Compound; Symmetry; Case; Functional; Remark; Highest phonon wavenumber at q = 0 (without LO–TO splitting) [cm^-1]
KTlBr2; R-3m; -; LDA; without LO-TO splitting; 137
tetragonal Ba6CdAu; I4/mmm; -; PET-MAD-S 1.6 (machine-learned potential); without LO-TO splitting; 101
orthorhombic CI3F; Pnma; -; PET-MAD-S 1.6+D3(BJ) (machine-learned potential); without LO-TO splitting; 1025
triclinic C38H40Cl6N6O2S2; P-1; external pressure of 2 GPa; r²SCAN+D3(BJ); "doubtful: the cell isn't fully relaxed; without LO-TO splitting"; 3204
orthorhombic Hf5Ga6; Cmmm; -; PET-MAD-S 1.6 (machine-learned potential); without LO-TO splitting; 314
rhombohedral RuPd3GeSi3; R3; -; MACE-MPA-0 (machine-learned potential); without LO-TO splitting; 279
trigonal Ga2AlN2As; P3m1; -; PET-MAD-S 1.6 (machine-learned potential); without LO-TO splitting; 655
V2WMo2; R-3m; -; PBEsol; without LO-TO splitting; 281
tetragonal Pd12Ag3Sn; P4/mmm; -; MACE-MPA-0 (machine-learned potential); without LO-TO splitting; 183
Pb3In2O5Se; P4/mmm; -; r²SCAN; without LO-TO splitting; 678
CeFeGa2; Cmcm; -; PET-OMat-S (machine-learned potential); without LO-TO splitting; 251
triclinic Al2TeSe2; P1; -; PET-OMat-S (machine-learned potential); without LO-TO splitting; 395
tetragonal Mg3Lu4Al; P4/mmm; -; HSE06; without LO-TO splitting; 228
orthorhombic La4RuZn3; Pmm2; -; PBEsol; without LO-TO splitting; 181
hexagonal RhAl3; P6_3/mmc; -; PET-MAD-S 1.6 (machine-learned potential); without LO-TO splitting; 383
orthorhombic CoCu4In7; Cmm2; -; MACE-MPA-0 (machine-learned potential); without LO-TO splitting; 183